Simulation summary

According to PBEsol on HSE06 bands+SOC, HfTiS4 (P-3m1) (+2.4% biaxial strain in the (0001) plane) (remark: doubtful) has a hole mobility at 300 K (in the strained plane, on average) of 13.46 cm²/(V s).